r²SCAN+rVV10 gives Hf(10$\bar{1}$0) [P6$_3$/mmc]/BN(110) [F$\bar{4}$3m] (remark: this method failed a lab check: work of separation) a work of separation of 2.62 J/m².
r²SCAN+rVV10 predicts that Ca$_4$Bi$_2$O(001) [I4/mmm]/YTaO$_4$(11$\bar{1}$) [P2/c] has a work of separation of 0.72 J/m², a shortest distance across of 2.29 Å and an interface dipole of 0.18 eV.
r²SCAN+rVV10 gives Mo$_2$N(001) [I4$_1$/amd]/Cs$_2$P$_3$(001) [Fmmm] (remark: this method failed a lab check: work of separation) a work of separation of 0.30 J/m².
r²SCAN+rVV10 predicts that P-3m1 Li2CeP2(0001) on F-43m BeS(111)B has a work of separation of 1.03 J/m², a shortest distance across of 2.29 Å and an interface dipole of -3.65 eV.
r²SCAN+rVV10 predicts that LaAlO$_3$(110) [Pm$\bar{3}$m]/SrTiO$_3$(110) [Pm$\bar{3}$m] has a work of separation of 3.41 J/m², a shortest distance across of 1.91 Å and an interface dipole of -0.05 eV.
r²SCAN+rVV10 predicts that F-43m CdTe(110) on P-3m1 Pr2O2S(01-11) has a work of separation of 0.36 J/m², a shortest distance across of 2.27 Å and an interface dipole of 0.88 eV.
r²SCAN+rVV10 predicts that Ti$_3$Al(0001) [P6$_3$/mmc]/BaCu$_2$S$_2$(100) [Pnma] (remark: this method failed a lab check: work of separation) has a work of separation of 3.23 J/m².
r²SCAN+rVV10 gives Cr$_2$AlC(0001) [P6$_3$/mmc]/Cu$_3$Al(100) [Pmmn] a work of separation of 4.27 J/m², a shortest distance across of 2.38 Å and a contact potential of -0.25 eV.
r²SCAN+rVV10 predicts that Cu(110) [Fm$\bar{3}$m]/CoSi(110) [P2$_1$3] has a work of separation of 3.26 J/m², a shortest distance across of 2.29 Å and a contact potential of -0.56 eV.
r²SCAN+rVV10 gives NbTe$_4$(100) [P4/mcc]/V$_3$Sb(110) [Pm$\bar{3}$n] a work of separation of 3.11 J/m², a shortest distance across of 2.58 Å and a contact potential of 1.08 eV.
r²SCAN+rVV10 gives CuAl(11$\bar{2}$) [C2/m]/Nb$_3$B$_4$(001) [Immm] a work of separation of 3.71 J/m², a shortest distance across of 2.14 Å and a contact potential of 0.29 eV.
r²SCAN+rVV10 gives ScB$_2$(10$\bar{1}$1) [P6/mmm]/SrSnO$_3$(001) [Pnma] (remark: this method failed a lab check: work of separation) a work of separation of 3.20 J/m².
r²SCAN+rVV10 gives P21/m ZrTe3(10-1) on P63/mmc Nb2GaC(0001) a work of separation of 2.71 J/m², a shortest distance across of 2.73 Å and a contact potential of -0.14 eV.
r²SCAN+rVV10 gives SnSe$_2$(0001) [P$\bar{3}$m1]/CsHgF$_3$(100) [Pm$\bar{3}$m] a work of separation of 0.45 J/m², a shortest distance across of 2.72 Å and an interface dipole of -0.70 eV.
r²SCAN+rVV10 predicts that WSe$_2$(0001) [P6$_3$/mmc]/AgLaOS(001) [P4/nmm] has a work of separation of 0.66 J/m², a shortest distance across of 2.55 Å and an interface dipole of -0.28 eV.
r²SCAN+rVV10 gives NbB(010) [Cmcm]/Sb$_2$Se$_3$(100) [Pnma] (remark: this method failed a lab check: work of separation) a work of separation of 2.97 J/m².
r²SCAN+rVV10 gives CaCO$_3$(0001) [R$\bar{3}$c]/HfSe$_2$(0001) [P$\bar{3}$m1] a work of separation of 0.21 J/m², a shortest distance across of 3.02 Å and an interface dipole of 0.33 eV.
r²SCAN+rVV10 gives RbYS$_2$(10$\bar{1}$4) [R$\bar{3}$m]/SrP(10$\bar{1}$0) [P$\bar{6}$2m] a work of separation of 0.73 J/m², a shortest distance across of 2.81 Å and an interface dipole of -0.22 eV.
r²SCAN+rVV10 predicts that P-3m1 SnSe2(0001) on P21/c La2SiO5(010) has a work of separation of 0.36 J/m², a shortest distance across of 2.77 Å and an interface dipole of 0.07 eV.
r²SCAN+rVV10 gives LaRu$_2$(110) [Fd$\bar{3}$m]/CuBS$_2$(101) [I$\bar{4}$2d] (remark: this method failed a lab check: work of separation) a work of separation of 2.47 J/m².
r²SCAN+rVV10 predicts that Si(111) [Fd$\bar{3}$m]/Li$_3$P(0001) [P6$_3$/mmc] has a work of separation of 1.11 J/m², a shortest distance across of 2.26 Å and an interface dipole of 2.43 eV.
r²SCAN+rVV10 gives La$_2$SiO$_5$(010) [P2$_1$/c]/BAs(110) [F$\bar{4}$3m] a work of separation of 0.74 J/m², a shortest distance across of 1.43 Å and an interface dipole of -1.40 eV.
r²SCAN+rVV10 predicts that GeSe(100) [Pnma]/Cu$_2$ZnSiS$_4$(010) [Pmn2$_1$] has a work of separation of 0.34 J/m², a shortest distance across of 2.44 Å and an interface dipole of -0.31 eV.
r²SCAN+rVV10 predicts that Im-3m Cr(100) on Ccce AuSn4(010) has a work of separation of 2.52 J/m², a shortest distance across of 2.83 Å and a contact potential of -0.53 eV.
r²SCAN+rVV10 predicts that Y$_2$S$_3$(10$\bar{1}$) [P2$_1$/m]/SrCaSi(001) [Pnma] has a work of separation of 0.97 J/m², a shortest distance across of 2.31 Å and an interface dipole of 1.79 eV.
r²SCAN+rVV10 predicts that YSi$_2$(10$\bar{1}$0) [P6/mmm]/Sr$_2$GeSe$_4$(010) [Ama2] (remark: this method failed a lab check: work of separation) has a work of separation of 0.41 J/m².
r²SCAN+rVV10 gives Os(0001) on C(001) (diamond structure) (remark: this method failed its lab check) a work of separation of 4.18 J/m², a work of adhesion (at most twice the metal's surface energy) of 4.18 J/m² and a contact angle of 82 degrees.
r²SCAN+rVV10 gives Nb$_3$Au(111) [Pm$\bar{3}$n]/GaGeTe(0001) [R$\bar{3}$m] (remark: this method failed a lab check: work of separation) a work of separation of 1.91 J/m².
r²SCAN+rVV10 gives the Ti(0001)/rock salt-type HfC(001) interface a work of separation of 3.51 J/m², a work of adhesion (at most twice the metal's surface energy) of 3.51 J/m², a contact angle of 63 degrees and a spacing of 1.77 Å.
r²SCAN+rVV10 gives NdSb(100) [Fm$\bar{3}$m]/Rh(111) [Fm$\bar{3}$m] a work of separation of 2.81 J/m², a shortest distance across of 2.62 Å and a contact potential of -1.25 eV.
r²SCAN+rVV10 predicts that Pt$_6$Si$_5$(001) [P2$_1$/m]/LiCl(100) [Fm$\bar{3}$m] (remark: this method failed a lab check: work of separation) has a work of separation of 0.39 J/m².
r²SCAN+rVV10 gives ScRh$_3$(110) [Pm$\bar{3}$m]/ScAuSn(110) [F$\bar{4}$3m] (remark: this method failed a lab check: work of separation) a work of separation of 3.81 J/m².